DFT results

sinoite (Si₂N₂O), phosphorus on the silicon site by HSE -> (+1/−1) level relative to the valence band maximum 4.68 eV, (+1/−1) level's depth below the conduction band minimum 1.92 eV
InAgSeS (Cc), selenium vacancy by r²SCAN+rVV10 with HSE06 band edges -> (+2/0) level relative to the valence band maximum 0.23 eV, (+2/0) level's depth below the conduction band minimum 1.00 eV